Simulation summary

ScMnGe [P-62m] by GGA-PBE → crystallographic density Dx 5.81 g/cc, energy above the convex hull of competing phases 3 meV/atom, atomisation energy per atom 4.47 eV/atom, Fermi-level density of states 0.54 per eV per atom
tetragonal CsAuBr3 perovskite [I4/mmm] by r2SCAN meta-GGA → crystallographic density Dx 5.41 g/cc, energy above the convex hull of competing phases -46 meV/atom, atomisation energy per atom 2.66 eV/atom
TlAgMnTe2 [I-4m2] by r2SCAN+rVV10 → crystallographic density Dx 7.32 g/cc, energy above the convex hull of competing phases -2 meV/atom, atomisation energy per atom 3.17 eV/atom
RbCd2Bi2 [Pnma] by DFT-LDA → crystallographic density Dx 7.76 g/cc, Fermi-level density of states 0.46 per eV per atom
La5NPb3 [I4/mcm] by GGA-PBE → crystallographic density Dx 7.64 g/cc, energy above the convex hull of competing phases -50 meV/atom, atomisation energy per atom 4.75 eV/atom, Fermi-level density of states 0.30 per eV per atom
Cs3AgCl4 [P-4m2] by r2SCAN+rVV10 → crystallographic density Dx 4.21 g/cc, energy above the convex hull of competing phases 22 meV/atom, atomisation energy per atom 3.25 eV/atom
BPt2 [P63/mmc] by GGA-PBE → crystallographic density Dx 17.07 g/cc, energy above the convex hull of competing phases 73 meV/atom, atomisation energy per atom 5.96 eV/atom, Fermi-level density of states 0.65 per eV per atom
B7PRu8 [Amm2] by r2SCAN meta-GGA → crystallographic density Dx 9.06 g/cc, energy above the convex hull of competing phases 31 meV/atom, atomisation energy per atom 6.43 eV/atom, Fermi-level density of states 0.31 per eV per atom
AcAlCl6 [R3] by r2SCAN+rVV10 → crystallographic density Dx 3.80 g/cc, energy above the convex hull of competing phases 99 meV/atom, atomisation energy per atom 4.24 eV/atom
NiIn3 [P4/nmm], no spin by r2SCAN meta-GGA → crystallographic density Dx 7.75 g/cc, atomisation energy per atom 3.09 eV/atom, Fermi-level density of states 0.46 per eV per atom
F6GaLiRb2 [Fm-3m] by r2SCAN meta-GGA → crystallographic density Dx 4.43 g/cc, energy above the convex hull of competing phases 10 meV/atom, atomisation energy per atom 4.21 eV/atom
B3Nb2 [P4/mbm] by GGA-PBE → crystallographic density Dx 6.05 g/cc, energy above the convex hull of competing phases 1160 meV/atom, atomisation energy per atom 6.17 eV/atom, Fermi-level density of states 0.77 per eV per atom
UNiP [P63/mmc] by r2SCAN meta-GGA → crystallographic density Dx 10.57 g/cc, energy above the convex hull of competing phases -41 meV/atom, atomisation energy per atom 5.50 eV/atom, Fermi-level density of states 0.51 per eV per atom
La2MgVO6 [P21/c] by r2SCAN+U → crystallographic density Dx 6.22 g/cc, energy above the convex hull of competing phases -26 meV/atom
Cs2PdI4Cl [Amm2] by r2SCAN+rVV10 → crystallographic density Dx 4.71 g/cc, energy above the convex hull of competing phases 33 meV/atom, atomisation energy per atom 2.78 eV/atom, Fermi-level density of states 0.14 per eV per atom
vacancy-ordered double perovskite potassium hexachlorotitanate [Fm-3m] by GGA-PBE → crystallographic density Dx 2.22 g/cc, energy above the convex hull of competing phases -25 meV/atom, atomisation energy per atom 3.57 eV/atom [experimental value: density = 2.4 g/cm³ (298 K)]